Computed values

Within PBEsol on rescaled r2SCAN geometries, the bound B–vacancy pair, with the vacancy on the Ta site, in tantalum hemicarbide (space group P-3m1, No. 164) (B coordinated by 1 C and 4 Ta) (remark: not checked against measurements) is found to have a binding energy of interstitial boron to the vacancy excluding ZPE (positive for attraction) of 1.21 eV and a trapping energy of interstitial boron at the vacancy (positive if trapping is favourable, including r2SCAN zero-point energy) of 1.26 eV.